DFT results

Co₄Ru₃Ge₂Si₂ (space group P3m1), Mn(Ru) center (7-fold site), site fraction 1/9 by DFT-r2SCAN -> substitutional energy -0.3 eV
PtTe₂ (space group P3̄m1), Sn(Te) center, site fraction 1/18 by r²SCAN+D3(BJ)-ATM -> substitutional energy -0.2 eV
AgCN4H4 (space group P-1), Pt substituting for Ag, 1 in 4 by r²SCAN+D3(BJ) -> substitutional energy 1.4 eV
MgY2Rh4P3 (space group C222), Lu substituting for Y, 1 in 6 by DFT-PBEsol (remark: doubtful: it relaxed to a cell whose proportions differ from the given one's by over 8%) -> substitutional energy 0.3 eV
NaGeSb (space group P63mc), Sn substituting for Sb, 1 in 8 by PBEsol+D3(BJ) (remark: doubtful: it includes the strain energy of another functional's geometry) -> substitutional energy 0.2 eV
Al₃B₃P₄As₂ (space group Cm), In(Al) center (site 1 of 3), site fraction 1/6 by DFT (LDA) (remark: doubtful: it includes the strain energy of another functional's geometry) -> substitutional energy 1.4 eV
CaTiSb2 (space group R-3m), Zr substituting for Ti, 1 in 7 by PET-OMAD-S (machine-learned potential) -> substitutional energy -0.6 eV
ZrHfCS (space group P3̄m1), Se(S) center, site fraction 1/8 by DFT-HSE06 -> substitutional energy 0.7 eV
RuW₂HfO₈ (space group Cmm2), Cl(O) center (site 1 of 4), site fraction 1/16 by DFT-HSE06 -> substitutional energy 3.4 eV
Ga₄NP₃ (space group Pmm2), Te(P) center (site 2 of 2), site fraction 1/12 by SevenNet-0 (machine-learned potential) -> substitutional energy 0.4 eV
Ti₂STe₃ (space group Pm), Sb(Te) center (site 2 of 3), site fraction 1/12 by PET-OMat-S (machine-learned potential) (remark: doubtful: it includes the strain energy of another functional's geometry) -> substitutional energy 1.1 eV
Sc₅Ge₃ (space group P6₃/mcm), Lu(Sc) center (8-fold site), site fraction 1/20 by DFT-r2SCAN -> substitutional energy 0.3 eV
BiZnPd₅ (space group P4/mmm), Sb(Bi) center, site fraction 1/4 by PET-MAD-S 1.6 (machine-learned potential) -> substitutional energy -0.7 eV
Ga₆NP₂As₃ (space group Pm), S(N) center, site fraction 1/4 by DFT-r2SCAN -> substitutional energy -1.9 eV
SnInAg (space group F4̄3m), Cd(In) center, site fraction 1/8 by TPSS (remark: doubtful: it includes the strain energy of another functional's geometry) -> substitutional energy 0.1 eV
NbRu2Al (space group Fm-3m), Zn substituting for Ru, 1 in 16 by rVV10 (remark: doubtful: it includes the strain energy of another functional's geometry) -> substitutional energy 1.6 eV
AlWBa₂O₆ (space group Fm3̄m), Zn(Al) center, site fraction 1/4 by MS1 (remark: doubtful: it includes the strain energy of another functional's geometry) -> substitutional energy 2.3 eV
Rh₂NiS₄ (space group I4₁/amd), Br(S) center, site fraction 1/16 by r²SCAN+rVV10 (remark: doubtful: it includes the strain energy of another functional's geometry) -> substitutional energy 0.5 eV
Cd3ZnSe2Te2 (space group Pmm2), Ga substituting for Cd (site 1 of 3), 1 in 12 by r²SCAN+SOC (remark: doubtful: it includes the strain energy of another functional's geometry) -> substitutional energy 1.2 eV
SnPt₄La₂Si₃ (space group C222), Ga(Si) center (5-fold site), site fraction 1/9 by DFT-r2SCAN -> substitutional energy 0.1 eV
Co₅Ge₃ (space group P6₃/mcm), Al(Ge) center, site fraction 1/12 by DFT-PBEsol -> substitutional energy -0.3 eV
cooperite (PtS), Bi(Pt) center, site fraction 1/16 by DFT-HSE06 (remark: doubtful: it includes the strain energy of another functional's geometry) -> substitutional energy 2.4 eV
ZrNiCuAl (space group P-3m1), Ga substituting for Al (next to 6 Ni), 1 in 8 by DFT-r2SCAN -> substitutional energy 0.2 eV
Sc₃Te₂Se₂ (space group P1̄), Y(Sc) center (next to 3 Se and 3 Te), site fraction 1/12 by DFT-PBEsol -> substitutional energy -0.3 eV